amorphous Sb49S41Se10 by r2SCAN+rVV10 (remark: a learned potential made the glass) → gravimetric density 4.645 g/cm3, Young's modulus of elasticity 21.6 GPa, mean coordination number 2.59, average bond distance 2.599 Å, formation energy E_f -0.144 eV/atom
a-La₀.₄Zr₀.₃₇Hf₀.₂₃O₁.₈ by r2SCAN (remark: a learned potential made the glass) → static dielectric constant 23.6
a-Se₀.₅₂As₀.₄₂Sb₀.₀₆ by r2SCAN with HSE06's shift (remark: a learned potential made the glass; this method failed a lab check: Tauc gap, between like materials) → computed Tauc band gap 1.35 eV
amorphous zirconium hafnium oxide (Hf/(Zr+Hf) = 0.08) by r2SCAN (remark: a learned potential made the glass) → static dielectric constant 24.8
amorphous Ge32As27Te27S14 by r2SCAN with HSE06's shift (remark: a learned potential made the glass; this method failed a lab check: Tauc gap, between like materials) → computed Tauc band gap 0.726 eV
amorphous La52Nb33Hf15 oxide by r2SCAN+rVV10 (remark: a learned potential made the glass) → gravimetric density 6.157 g/cm3, Young's modulus of elasticity 88.6 GPa, cation coordination number (mean) 6.60, average bond distance 2.301 Å, formation energy E_f -3.49 eV/atom
amorphous Ta85Ge10Si5 oxide by r2SCAN with HSE06's shift (remark: a learned potential made the glass) → computed Tauc band gap 4.78 eV, refractive index n at λ = 633 nm 2.035
amorphous silicon calcium oxynitride (Ca/(Si+Ca) = 0.2, N/(N+O) = 0.39) by r2SCAN with HSE06's shift (remark: a learned potential made the glass) → computed Tauc band gap 5.46 eV, refractive index n at λ = 633 nm 1.745
a-Se₀.₇₁S₀.₂₁Ge₀.₀₈ by r2SCAN (remark: a learned potential made the glass) → static dielectric constant 6.98
amorphous Hf62Si27Zr11 oxide by r2SCAN+rVV10 (remark: a learned potential made the glass) → gravimetric density 6.952 g/cm3, Young's modulus of elasticity 113 GPa, cation coordination number (mean) 5.60, average bond distance 2.011 Å, formation energy E_f -3.47 eV/atom
amorphous As27Ge13Se52Te8 by r2SCAN with HSE06's shift (remark: a learned potential made the glass) → refractive index n at λ = 1550 nm 2.810
amorphous Zr41La32Al27 oxide by r2SCAN+rVV10 (remark: a learned potential made the glass) → gravimetric density 5.304 g/cm3, Young's modulus of elasticity 116 GPa, cation coordination number (mean) 6.04, average bond distance 2.196 Å, formation energy E_f -3.61 eV/atom
a-Si₀.₉₅Ti₀.₀₅Ox by r2SCAN (remark: a learned potential made the glass) → energy of formation -2.934 eV/atom
a-Al₀.₄₂Hf₀.₃₆Y₀.₂₂O₁.₆₈ by r2SCAN+rVV10 (remark: a learned potential made the glass) → gravimetric density 6.226 g/cm3, Young's modulus of elasticity 137 GPa, cation coordination number (mean) 5.59, average bond distance 2.054 Å, formation energy E_f -3.57 eV/atom
a-Te₀.₄₉Ge₀.₃₅Se₀.₁₆ by r2SCAN (remark: a learned potential made the glass) → static dielectric constant 22.7
a-Hf₀.₈₃Ti₀.₀₉Zr₀.₀₈Ox by r2SCAN+rVV10 (remark: a learned potential made the glass) → gravimetric density 8.629 g/cm3, Young's modulus of elasticity 148 GPa, cation coordination number (mean) 6.32, average bond distance 2.088 Å, formation energy E_f -3.68 eV/atom